Computed values

Hf3Zr2C4N (Cm) (-3% biaxial strain in the (100) plane, other dimensions held) was studied in LAK, where its electronic density of states near the Fermi level (within about 0.2 eV) equals 0.136 states/eV per atom. Within DFT (LDA), ordered PbTe0.5S0.5 (Fmmm) is found to have an electronic density of states near the Fermi level (within about 0.2 eV) of 0.343 states/eV per atom. Within DFT (LDA), PtNiGe2 (Pmn21) is found to have an electronic density of states near the Fermi level (within about 0.2 eV) of 0.306 states/eV per atom. Within PBE+SOC, NaHgAs (P4/nmm) is found to have an electronic density of states near the Fermi level (within about 0.2 eV) of 0.140 states/eV per atom. Within DFT-PBE, LiCaMg2 (P4/mmm) (remark: doubtful) is found to have an electronic density of states near the Fermi level (within about 0.2 eV) of 0.561 states/eV per atom. NiO (Fm-3m) (+1.5% biaxial strain in the (001) plane) was studied in LDA (VWN) (remark: not the ground state), where its electronic density of states near the Fermi level (within about 0.2 eV) equals 0.974 states/eV per atom, its average Fermi velocity equals 4.041 10⁵ m/s and its highest spin magnetic moment among all atomic sites equals 0.000 Bohr magnetons. As measured, unstrained NiO (Fm-3m) has an ordered moment of 2 μB (for Ni, bulk). Within DFT-PBEsol, Pt6GeSi2 (P-6) (-1.5% biaxial strain in the (0001) plane) is found to have an electronic density of states near the Fermi level (within about 0.2 eV) of 0.202 states/eV per atom, an elastic strain energy of 4.159 meV atom⁻¹ and a mean in-plane stress (negative in compression) of -3.115 GPa. HfZrIrP (Pm) (on the lattice of HfZrCoP) was studied in TPSS, where its electronic density of states near the Fermi level (within about 0.2 eV) equals 0.642 states/eV per atom. NiZnGa4 (C2/m) (-2.25% biaxial strain in the (001) plane) was studied in DFT (LDA), where its electronic density of states near the Fermi level (within about 0.2 eV) equals 0.320 states/eV per atom. Within DFT-PBEsol, Hf2CN (R-3m) is found to have an electronic density of states near the Fermi level (within about 0.2 eV) of 0.231 states/eV per atom. Ta (Fm-3m) was studied in DFT-PBE, where its electronic density of states near the Fermi level (within about 0.2 eV) equals 1.221 states/eV per atom, its average Fermi velocity equals 5.567 10⁵ m/s and its E − E_bcc equals 237.8 meV atom⁻¹. Within DFT (r2SCAN), AgNi (P3m1) is found to have an electronic density of states near the Fermi level (within about 0.2 eV) of 0.730 states/eV per atom, an average Fermi velocity of 3.903 10⁵ m/s, a spin polarization around the Fermi energy of -58.61 % and a highest spin magnetic moment among all atomic sites of 0.685 Bohr magnetons. LaNi2Sn2 (I4/mmm) (at 2 GPa) was studied in DFT (r2SCAN), where its electronic density of states near the Fermi level (within about 0.2 eV) equals 0.746 states/eV per atom. rock salt VC (at 12 GPa) was studied in DFT-PBE, where its electronic density of states near the Fermi level (within about 0.2 eV) equals 0.536 states/eV per atom and its average Fermi velocity equals 4.860 10⁵ m/s. LaTiO2Te (P4/mmm) was studied in DFT (r2SCAN), where its electronic density of states near the Fermi level (within about 0.2 eV) equals 0.427 states/eV per atom. TaNbCN (Pmm2) (on the lattice of TaWCN) was studied in PW91, where its electronic density of states near the Fermi level (within about 0.2 eV) equals 0.511 states/eV per atom and its average Fermi velocity equals 3.875 10⁵ m/s. Within DFT-PBE, TaTiCN (P4/mmm) (+3.6% shear strain between [001] and [100]) is found to have an electronic density of states near the Fermi level (within about 0.2 eV) of 0.352 states/eV per atom, an average Fermi velocity of 7.811 10⁵ m/s, an elastic strain energy of 6.702 meV atom⁻¹ and a shear stress of 5.754 GPa. SrFeCO2 (P4/mmm) was studied in DFT (r2SCAN), where its electronic density of states near the Fermi level (within about 0.2 eV) equals 0.241 states/eV per atom, its spin polarization around the Fermi energy equals 13.40 % and its highest spin magnetic moment among all atomic sites equals 2.743 Bohr magnetons. γ-TiH (P42/mmc) (+3% biaxial strain in the (001) plane) was studied in DFT-PBEsol, where its electronic density of states near the Fermi level (within about 0.2 eV) equals 0.613 states/eV per atom, its average Fermi velocity equals 2.523 10⁵ m/s, its elastic strain energy equals 10.08 meV atom⁻¹ and its mean in-plane stress (negative in compression) equals 5.127 GPa. Within DFT-PBEsol, HfNb2MoN4 (P2/m) (+3% biaxial strain in the (001) plane) is found to have an electronic density of states near the Fermi level (within about 0.2 eV) of 0.344 states/eV per atom, an elastic strain energy of 35.40 meV atom⁻¹ and a mean in-plane stress (negative in compression) of 16.73 GPa. ordered Sr0.5Ca0.5RuO3 (Amm2) (+1.6% uniaxial strain along [001], other dimensions held) was studied in AM05, where its electronic density of states near the Fermi level (within about 0.2 eV) equals 0.696 states/eV per atom. Sr2MoO4 (I4/mmm) (on the lattice of Sr2VO4) was studied in DFT (r2SCAN), where its electronic density of states near the Fermi level (within about 0.2 eV) equals 0.285 states/eV per atom. Within DFT (r2SCAN), NbMoS4 (P-6m2) is found to have an electronic density of states near the Fermi level (within about 0.2 eV) of 0.415 states/eV per atom. Within DFT (r2SCAN), NaFe2O3 (P-3m1) (+1.5% uniaxial strain along [1-100]) (remark: not the ground state; doubtful) is found to have an electronic density of states near the Fermi level (within about 0.2 eV) of 0.331 states/eV per atom and a spin polarization around the Fermi energy of -100 %. MoO2Se (P4/mmm) was studied in DFT-PBEsol (remark: doubtful), where its electronic density of states near the Fermi level (within about 0.2 eV) equals 0.187 states/eV per atom and its average Fermi velocity equals 4.676 10⁵ m/s. Mo3Ir3Ge2Si (P-6) (on the lattice of Mo3Co3Ge2Si) was studied in DFT (LDA), where its electronic density of states near the Fermi level (within about 0.2 eV) equals 0.765 states/eV per atom. Within DFT-PBEsol, rutile WO2 (P42/mnm) (+0.8% biaxial strain in the (001) plane) is found to have an electronic density of states near the Fermi level (within about 0.2 eV) of 0.281 states/eV per atom, an elastic strain energy of 2.829 meV atom⁻¹ and a mean in-plane stress (negative in compression) of 5.444 GPa. face-centered cubic Pd was studied in WC, where its electronic density of states near the Fermi level (within about 0.2 eV) equals 2.117 states/eV per atom and its average Fermi velocity equals 2.952 10⁵ m/s. Within DFT (r2SCAN), Y2MnFeO6 (P-6m2) (remark: not the ground state) is found to have an electronic density of states near the Fermi level (within about 0.2 eV) of 0.077 states/eV per atom, a spin polarization around the Fermi energy of -13.73 % and a highest spin magnetic moment among all atomic sites of 3.728 Bohr magnetons. Within DFT (r2SCAN), NbN (Fm-3m) is found to have an electronic density of states near the Fermi level (within about 0.2 eV) of 0.433 states/eV per atom and an average Fermi velocity of 8.988 10⁵ m/s. TiCo (Pm-3m) was studied in DFT (r2SCAN), where its electronic density of states near the Fermi level (within about 0.2 eV) equals 0.605 states/eV per atom, its average Fermi velocity equals 4.168 10⁵ m/s, its spin polarization around the Fermi energy equals 64.72 % and its highest spin magnetic moment among all atomic sites equals 1.364 Bohr magnetons. ordered Si0.5Ge0.5 (P63/mmc) was studied in PBEsol+SOC, where its electronic density of states near the Fermi level (within about 0.2 eV) equals 0.362 states/eV per atom and its average Fermi velocity equals 11.16 10⁵ m/s.